Calculated properties

HSE06 on r2SCAN+rVV10 geometries gives HfO₂:La (Pca2₁, 6.25% cation-site substitution, 1.56% of O sites vacant for charge balance) ((111) thin film, in-plane biaxial strain -3%, one Hf₃₀La₂O₆₃ quasirandom supercell, homogeneous ferroelectric switching along the Pbcm path in which O²⁻ penetrates the cation planes) (remark: not checked against measurements) a switching barrier of 152.7 meV per formula unit.
HSE predicts that tetragonal HfO₂ in P42/nmc with Al at 3.12% and Sc at 3.12% of the cation sites and O vacancies at 1.56% of the O sites for charge neutrality (relaxed lattice parameters and positions (zero stress), one Hf₃₀AlScO₆₃ SQS, no configurational averaging) (remark: not checked against measurements; the tetragonal cell is distorted, and is tetragonal only on average) has a mean optical permittivity of 4.34.
r²SCAN predicts that an added Mo atom in a-MgAl₂O₄ (most stable site in each amorphous cell, cell-averaged) (remark: not checked against measurements; a learned potential made the glass) has a transition level above valence band (+4/+3) of 1.51 eV, a transition level above valence band (+3/+2) of 2.44 eV, a transition level above valence band (+2/+1) of 2.75 eV and a transition level above valence band (+1/0) of 3.57 eV.
r2SCAN + T-matrix gives the W_In defect in w-InN (charge state +3) (remark: not checked against measurements; the defect's scattering is probably a little low; a charged defect's resonance can depend on the cell's size) a lowest resonant phonon-scattering frequency (sharp or broad, from the scattering phase shifts) of 4.9 THz.
optB88-vdW//rev-vdW-DF2 predicts that the dissociation of adsorbed ZnCl₂ into adsorbed ZnCl and Cl on W(110) (remark: this method puts whole depositions too far uphill) has a reaction energy (each species adsorbed separately) of -0.80 eV.
rev-vdW-DF2//r2SCAN+rVV10 predicts that the reaction Si2H6(g) → SiH3* + SiH3* (dissociative adsorption; SiH3 goes to the In atom and SiH3 to the P atom) at two bonded surface atoms (bare In and bare P) on clean InP(110) (1.47 nm² cell) (remark: not checked against measurements) has an adsorption energy before reaction (negative if bound) of -0.58 eV and a reaction energy (from the separated reactants to the product) of -1.13 eV.
DD-PBE0 on HSE06 geometries predicts that Si on Hf's site next to Si on Hf's site in HfZrO4 (Pc) (polar orthorhombic phase, Hf and Zr in alternate (001) planes, charge -1, spin 1/2, about C1 symmetry, nucleus: Si with 5 O at 1.71 to 1.83 Å, part of the defect, 6.45 Å from the atom with the most spin) (remark: this charge is never the stable one; the isotropic part lacks core polarization) has an isotropic ²⁹Si hyperfine coupling a of -0.01 MHz and an axial ²⁹Si hyperfine coupling b (A∥ = a + 2b) of -0.12 MHz.
PBEsol + non-self-consistent spin-orbit coupling on rescaled r2SCAN geometries predicts that a free-standing 0.44 nm diameter [110] nanowire of RhSi (P2₁3, No. 198) (8 atoms per unit cell, composition Rh₄Si₄, T = 300 K, transport along the wire axis) (remark: not checked against measurements; partly reconstructed from the ideal cut; run without spin, though it may be magnetic) has a ratio to the bulk's conductivity (at the same constant relaxation time) of 11.0.